PBEsol+SOC predicts that CrAsS4 (C2/m) (relaxed from C2/m polymorph 2) (remark: doubtful: it includes the strain energy of another functional's geometry) has an energy per atom referenced to form 1 in space group C2/m of -69.32 meV atom⁻¹.